Computed values

Within GFN1-xTB (tight binding), ordered Si0.5Ge0.5 (I-4) is found to have a G_H of 40.37 GPa, an aggregate Young's modulus Y (VRH) of 103.2 GPa, a single-crystal elastic constant C11 of 124.3 GPa, a single-crystal elastic constant C12 of 50.71 GPa, a single-crystal elastic constant C13 of 57.47 GPa and a single-crystal elastic constant C33 of 117.5 GPa.
Ba3SiSe (Imma) was studied in r²SCAN, where its m_h* (harmonic average over directions) equals 1.072 m₀, its G_H equals 8.99 GPa, its aggregate Young's modulus Y (VRH) equals 24.10 GPa, its Hill-averaged Poisson ratio equals 0.341 and its speed of sound (longitudinal, polycrystalline) equals 3.066 km/s.
Within r²SCAN, Ni2Te3 (R-3) is found to have a volume of 21.3 A^3/atom.
Within HSE06, NaFeAlH6 (P312) is found to have an electron effective mass of 1.09 m₀.